formula	symmetry	functional	result
BaCaAs₂	P6̄2m	r2SCAN with spin–orbit coupling	spin splitting of the valence band 0.00 meV; linear-in-k valence-band spin-splitting parameter 0.06 eV Å; spin splitting of the conduction band 0.00 meV
RbKPb₂Cl₆	Amm2	r2SCAN with spin–orbit coupling	spin splitting of the valence band 6 meV; linear-in-k valence-band spin-splitting parameter 0.26 eV Å; spin splitting of the conduction band 140 meV; spin-splitting coefficient αCB 1.5 eV Å
InTe	C2/m	r2SCAN with spin–orbit coupling	spin splitting of the valence band 0.00 meV; linear-in-k valence-band spin-splitting parameter 0.00 eV Å; spin splitting of the conduction band 0.00 meV; spin-splitting coefficient αCB 0.00 eV Å
Cs₂Be₃Se₄	Ibam	r2SCAN with spin–orbit coupling	spin splitting of the valence band 0.00 meV; linear-in-k valence-band spin-splitting parameter 0.00 eV Å; spin splitting of the conduction band 0.00 meV; spin-splitting coefficient αCB 0.00 eV Å
NbAsO₄	P1̄	r2SCAN with spin–orbit coupling	spin splitting of the valence band 0.00 meV; linear-in-k valence-band spin-splitting parameter 0.00 eV Å; spin splitting of the conduction band 0.00 meV; spin-splitting coefficient αCB 0.00 eV Å
Li(NH₃)I	Cmc2₁	r2SCAN with spin–orbit coupling	spin splitting of the valence band 0.00 meV; linear-in-k valence-band spin-splitting parameter 0.11 eV Å; spin splitting of the conduction band 0.00 meV
C₁₈H₁₅Cl₃PSb	P1̄	r2SCAN with spin–orbit coupling	spin splitting of the valence band 0.00 meV; linear-in-k valence-band spin-splitting parameter 0.00 eV Å; spin splitting of the conduction band 0.00 meV; spin-splitting coefficient αCB 0.00 eV Å
K₂NaBO₃	C2	r2SCAN with spin–orbit coupling	spin splitting of the valence band 0.00 meV; spin splitting of the conduction band 0.00 meV
La₂(CN₂)NCl	Cmmm	r2SCAN with spin–orbit coupling	spin splitting of the valence band 0.00 meV; linear-in-k valence-band spin-splitting parameter 0.00 eV Å; spin splitting of the conduction band 0.00 meV; spin-splitting coefficient αCB 0.00 eV Å
C11H18Cl3N3O3	Pc	r2SCAN with spin–orbit coupling	spin splitting of the valence band 0.00 meV; spin splitting of the conduction band 0.00 meV
CsTlZn₂Cl₈	R3̄	r2SCAN with spin–orbit coupling	spin splitting of the valence band 0.00 meV; linear-in-k valence-band spin-splitting parameter 0.00 eV Å; spin splitting of the conduction band 0.00 meV; spin-splitting coefficient αCB 0.00 eV Å
Y₂Si₉B₃₆C	Cm	r2SCAN with spin–orbit coupling	spin splitting of the valence band 0.00 meV; spin splitting of the conduction band 0.00 meV
Ba₂CdAsP	Cmc2₁	r2SCAN with spin–orbit coupling	spin splitting of the valence band 0.00 meV; linear-in-k valence-band spin-splitting parameter 0.08 eV Å; spin splitting of the conduction band 0.00 meV; spin-splitting coefficient αCB 0.10 eV Å
Cs₂TlMg₂F₇	I4/mmm	r2SCAN with spin–orbit coupling	spin splitting of the valence band 0.00 meV; linear-in-k valence-band spin-splitting parameter 0.00 eV Å; spin splitting of the conduction band 0.00 meV; spin-splitting coefficient αCB 0.00 eV Å
Hg2Zn2O2(SO4)2·H2O	Pbcm	r2SCAN with spin–orbit coupling	spin splitting of the valence band 0.00 meV; linear-in-k valence-band spin-splitting parameter 0.00 eV Å; spin splitting of the conduction band 0.00 meV; spin-splitting coefficient αCB 0.00 eV Å
BeHBr	Cmc2₁	r2SCAN with spin–orbit coupling	spin splitting of the valence band 11 meV; spin splitting of the conduction band 0.00 meV
RbAlW₂O₈	P3̄m1	r2SCAN with spin–orbit coupling	spin splitting of the valence band 0.00 meV; linear-in-k valence-band spin-splitting parameter 0.00 eV Å; spin splitting of the conduction band 0.00 meV; spin-splitting coefficient αCB 0.00 eV Å
NH4VO2(SO4)·3H2O	P21	r2SCAN with spin–orbit coupling	spin splitting of the valence band 2 meV; spin splitting of the conduction band 0.00 meV
vacancy-ordered double perovskite Cs₂TiCl₆	-	r2SCAN with spin–orbit coupling	spin splitting of the valence band 0.00 meV; linear-in-k valence-band spin-splitting parameter 0.00 eV Å; spin splitting of the conduction band 0.00 meV; spin-splitting coefficient αCB 0.00 eV Å
calcite-type InBO₃	-	r2SCAN with spin–orbit coupling	spin splitting of the valence band 0.00 meV; linear-in-k valence-band spin-splitting parameter 0.00 eV Å; spin splitting of the conduction band 0.00 meV; spin-splitting coefficient αCB 0.00 eV Å
CH₃I	Pnma	r2SCAN with spin–orbit coupling	spin splitting of the valence band 0.00 meV; linear-in-k valence-band spin-splitting parameter 0.00 eV Å; spin splitting of the conduction band 0.00 meV; spin-splitting coefficient αCB 0.00 eV Å
AgBi₄F₁₃	I4̄	r2SCAN with spin–orbit coupling	spin splitting of the valence band 5 meV; spin splitting of the conduction band 94 meV
Cs₂CdPdCl₆	I4/mmm	r2SCAN with spin–orbit coupling	spin splitting of the valence band 0.00 meV; linear-in-k valence-band spin-splitting parameter 0.00 eV Å; spin splitting of the conduction band 0.00 meV; spin-splitting coefficient αCB 0.00 eV Å
Rb₄KTl₃Cl₈	R3̄m	r2SCAN with spin–orbit coupling	spin splitting of the valence band 0.00 meV; linear-in-k valence-band spin-splitting parameter 0.00 eV Å; spin splitting of the conduction band 0.00 meV; spin-splitting coefficient αCB 0.00 eV Å